* amorphous indium zinc oxide with an atomic In:Zn ratio of 1:3, Zn atom (bonded to 4 O; 3.55 Å from the defect) at an O vacancy with one H 3.4 Å away (charge -1; as H on metal; the missing O was bonded to 4 Zn; the metals nearest to the vacant site are In at 1.8 Å, Zn at 1.9 Å, Zn at 1.9 Å, Zn at 2.7 Å and Zn at 3.1 Å): LAK on r2SCAN geometries (remark: such values missed their lab check; a learned potential made the glass; it may ionize in a larger cell; metals trap two of the electrons, and in HSE06 such forms are almost never as stable as charge +1) ⁶⁷Zn quadrupole coupling C_Q (eQV_zz/h) 25.7 MHz
* amorphous InGaZnO_x (In/Ga/Zn molar ratio 1/1/4), Zn atom (bonded to 4 O; 2.59 Å from the defect) at interstitial H (charge +1; as a hydroxyl; nearest metals Zn at 2.4 Å, Ga at 2.4 Å, Zn at 2.6 Å, In at 2.7 Å and Ga at 3.3 Å): HSE06 on r2SCAN geometries (remark: such values missed their lab check; a learned potential made the glass; includes a lasting rearrangement of the glass) ⁶⁷Zn quadrupole coupling C_Q (eQV_zz/h) 37.3 MHz
* amorphous gallium zinc oxide with an atomic Ga:Zn ratio of 1:2, Zn atom (bonded to 4 O at 1.93 to 2.05 Å), defect-free, quenched sample 3: HSE06 on r2SCAN geometries (remark: such values missed their lab check; a learned potential made the glass) ⁶⁷Zn quadrupole coupling C_Q (eQV_zz/h) 40.3 MHz
* amorphous indium zinc oxide with an atomic In:Zn ratio of 1:2, Zn atom (bonded to 4 O; 3.83 Å from the defect) at an O vacancy holding two H (charge 0; as two H on metals; the missing O was bonded to 1 In and 3 Zn; nearest metals Zn at 1.8 Å, In at 1.8 Å, Zn at 2.2 Å, Zn at 2.7 Å and In at 3.2 Å): HSE06 on r2SCAN geometries (remark: such values missed their lab check; a learned potential made the glass) ⁶⁷Zn quadrupole coupling C_Q (eQV_zz/h) -15.6 MHz
* amorphous gallium zinc oxide with an atomic Ga:Zn ratio of 1:5, Zn atom (with a share of the trapped electrons; neighbours O at 1.97, 1.98 and 2.16 Å; nearest metal Zn at 2.48 Å; 1.66 Å from the defect) at an O vacancy holding one H (charge -1; as H on metal; the missing O was bonded to 4 Zn; nearest metals Zn at 1.6 Å, Zn at 1.7 Å, Zn at 1.7 Å, Zn at 2.2 Å and Zn at 3.5 Å): HSE06 on r2SCAN geometries (remark: such values missed their lab check; a learned potential made the glass; metals trap two of the electrons, and in HSE06 such forms are almost never as stable as charge +1) ⁶⁷Zn quadrupole coupling C_Q (eQV_zz/h) 21.0 MHz, quadrupolar asymmetry 0.84
* amorphous InGaZnO_x (In/Ga/Zn molar ratio 1/3/6), Zn atom (bonded to 3 O; to 4 O without the defect; 2.08 Å from the defect) at an O vacancy (charge 0; the missing O was bonded to 1 Ga and 3 Zn; nearest metals Ga at 1.6 Å, Zn at 1.6 Å, Zn at 2.1 Å, Zn at 2.4 Å and Ga at 3.4 Å): LAK on r2SCAN geometries (remark: such values missed their lab check; a learned potential made the glass) ⁶⁷Zn quadrupole coupling C_Q (eQV_zz/h) 37.8 MHz
* amorphous InGaZnO_x (In/Ga/Zn molar ratio 2/1/3), Zn atom (bonded to 4 O; 3.73 Å from the defect) at an O vacancy holding one H (charge +1; as H on metal; the missing O was bonded to 2 In, 1 Ga and 1 Zn; nearest metals Ga at 1.7 Å, In at 2.2 Å, In at 2.5 Å, Zn at 2.5 Å and Ga at 3.2 Å): DFT (r2SCAN) (remark: such values missed their lab check; a learned potential made the glass) ⁶⁷Zn quadrupole coupling C_Q (eQV_zz/h) 21.1 MHz, quadrupolar asymmetry 0.51
* amorphous indium zinc oxide with an atomic In:Zn ratio of 1:1, Zn atom (bonded to 4 O; 3.28 Å from the defect) at interstitial H (charge -1; as a hydroxyl; nearest metals Zn at 2.3 Å, Zn at 2.5 Å, In at 2.8 Å, Zn at 3.3 Å and In at 3.3 Å): DFT (r2SCAN) (remark: such values missed their lab check; a learned potential made the glass; it may ionize in a larger cell; metals trap two of the electrons, and in HSE06 such forms are almost never as stable as charge +1) ⁶⁷Zn quadrupole coupling C_Q (eQV_zz/h) 32.9 MHz, quadrupolar asymmetry 0.59
* amorphous gallium zinc oxide with an atomic Ga:Zn ratio of 1:1, Zn atom (bonded to 4 O; 2.92 Å from the defect) at an O vacancy with one H 4.0 Å away (charge -1; as H on metal; the missing O was bonded to 2 Ga and 2 Zn; the metals nearest to the vacant site are Ga at 1.3 Å, Zn at 1.8 Å, Zn at 2.1 Å, Zn at 3.2 Å and Zn at 3.4 Å): LAK on r2SCAN geometries (remark: such values missed their lab check; a learned potential made the glass; metals trap two of the electrons) ⁶⁷Zn quadrupole coupling C_Q (eQV_zz/h) -29.5 MHz
* amorphous indium zinc oxide with an atomic In:Zn ratio of 1:5, Zn atom (bonded to 4 O; 3.28 Å from the defect) at an O vacancy holding two H (charge +2; as one H on metal and a hydroxyl; the missing O was bonded to 2 In and 2 Zn; nearest metals Zn at 1.9 Å, Zn at 1.9 Å, In at 2.6 Å, In at 2.9 Å and Zn at 3.3 Å): LAK on r2SCAN geometries (remark: such values missed their lab check; a learned potential made the glass) ⁶⁷Zn quadrupole coupling C_Q (eQV_zz/h) 15.0 MHz